First-principles data

DFT (PBEsol) gives Sn4C3O (space group R-3m) a formation energy per atom of 0.65 eV/atom.
BEEF-vdW gives CaYSeS (space group R3m) an atomic volume of 23.8 Å^3/atom.
HISS gives Ti4GaSiC2 (space group P-6m2) a computed band gap Eg of 0.00 eV.
HSE06 hybrid DFT predicts that Cs2NiBrCl5 (space group I4mm) (+2.4% biaxial strain in (001), no Poisson relaxation) has an effective mass of electrons of 1.26 mₑ.
r2SCANh predicts that lead beryllium zinc sulfide (PbBeZn2S4) (space group P3m1) has a computed Eg (direct) of 1.968 eV.
rev-vdW-DF2 gives HgBrI (space group Cmc21) (at a pressure of 4 GPa) an atomic volume of 29.1 Å^3/atom.
r2SCAN meta-GGA gives zirconium tin sulfide (ZrSnS4) (space group P-4m2) a computed band gap Eg of 1.26 eV.
DFT (PBEsol) predicts that barium titanium ruthenium oxide (Ba4TiRuO8) (space group Cmmm) has an atomic volume of 14.9 Å^3/atom.
DFT (PBEsol) gives tungsten gallium chloride (WGaCl6) (space group F-43m) a computed band gap Eg of 0.00 eV.
rev-vdW-DF2 gives GeSn3S6Te2 (space group P3m1) a near-Fermi-level density of states (DOS, window half-width ≈ 0.4 eV) of 0.353 states/eV per atom.
DFT-LDA gives Pt3TeSSe4 (space group P3m1) (remark: doubtful: it relaxed to a cell whose proportions differ from the given one's by over 8%) a near-Fermi-level density of states (DOS, window half-width ≈ 0.2 eV) of 0.335 states/eV per atom.
DFT (PBEsol) gives indium gallium arsenide (In2GaAs3) (space group C2/m) (at a pressure of 3 GPa) an a-axis lattice constant of 5.623 Å, a lattice parameter b of 5.466 Å, a unit cell dimension c of 16.24 Å, a density of 6.977 g cm⁻³, an average nearest-neighbor distance of 2.635 Å and a shortest In–neighbor distance in the first coordination shell of 2.728 Å.
r2SCAN meta-GGA predicts that ThCr2Si2-type BaPd2As2 (space group I4/mmm) (at a pressure of 4.5 GPa) has a near-Fermi-level density of states (DOS, window half-width ≈ 0.2 eV) of 0.407 states/eV per atom.
HSE06 hybrid DFT gives Cs2SeCl2Br4 (space group I4/mmm) an effective mass of electrons of 0.55 mₑ.
HSE06 hybrid DFT gives B3AlN2As2 (space group Pm) (remark: doubtful: it includes the strain energy of another functional's geometry) a formation energy per atom of -0.28 eV/atom.
SevenNet-0 (machine-learned potential) gives intermetallic Ag2CuRu2 (space group I4/mmm) a formation energy per atom of 0.32 eV/atom.
MACE-MPA-0 (machine-learned potential) predicts that intermetallic V3Mo2Cr4 (space group P-3m1) (at a pressure of 15 GPa) has an atomic volume of 12.5 Å^3/atom.
TM predicts that bismuth niobium oxide (Bi3NbO7) (space group C2221) has an effective mass of electrons of 0.60 mₑ.
PET-OMat-S (machine-learned potential) gives intermetallic NiCoSn4 (space group I422) a formation energy per atom of -0.11 eV/atom.
SOGGA11 gives ordered HgS0.25Se0.25Te0.5 (space group P1) (remark: doubtful: it includes the strain energy of another functional's geometry) a formation energy per atom of -0.20 eV/atom.
PET-OMat-S (machine-learned potential) predicts that manganese ruthenium gallium nitride (Mn2RuGaN) (space group P4/mmm) has a Voigt–Reuss–Hill shear modulus of 88.02 GPa, a polycrystalline Young's modulus (Hill) of 224.4 GPa, an elastic stiffness constant C11 of 292.3 GPa, an elastic stiffness constant C12 of 113.3 GPa, an elastic stiffness constant C13 of 90.55 GPa and an elastic stiffness constant C33 of 318.4 GPa.
PET-OMAD-S+D3(BJ) (machine-learned potential) predicts that Hf3PtSe8 (space group P-1) (C2/m order) has an atomic volume of 21.9 Å^3/atom.
PBE0 gives potassium sodium manganese chloride (KNaMnCl6) (space group C2) (120° spin spiral) (remark: doubtful: differences from other cells or methods may come from unequal k-meshes, smearings or other settings) a computed band gap Eg of 3.32 eV.
HISS gives intermetallic TiMoPt4Ag2 (space group P-4m2) a net spin moment of 0.52 Bohr magnetons per atom.
HSE03 predicts that intermetallic WNb2Pt (space group Amm2) (lattice parameters set to WMo2Pt values) (remark: doubtful: a control may not isolate what it is meant to, or may not be quite as described) has a near-Fermi-level density of states (DOS, window half-width ≈ 0.2 eV) of 0.699 states/eV per atom.
MS-B86bl gives Mg3Y3RhCuZn (space group P-62c) a near-Fermi-level density of states (DOS, window half-width ≈ 0.4 eV) of 0.712 states/eV per atom.
PBEsol+DMFT gives intermetallic Fe2Rh3Pt2Ni (space group Amm2) a computed band gap Eg of 0.00 eV.
HSE06 hybrid DFT predicts that lanthanum nickel selenide (La2NiSe4) (space group Fmmm) has a net spin moment of 0.00 Bohr magnetons per atom.
DFT (PBEsol) gives GaB2NP2 (space group P3m1) (on the lattice of GaB2NAs2) a B0 of 102 GPa.
rSCAN predicts that thallium cadmium chromium fluoride (TlCdCrF6) (space group P312) has a net spin moment of 0.33 Bohr magnetons per atom.
DFT (PBEsol) predicts that mercury manganese sulfide (HgMn6S7) (space group I-4m2) has a net spin moment of 2.06 Bohr magnetons per atom.
AM05 gives CsCdCoH6 (space group P312) a formation energy per atom of -0.07 eV/atom.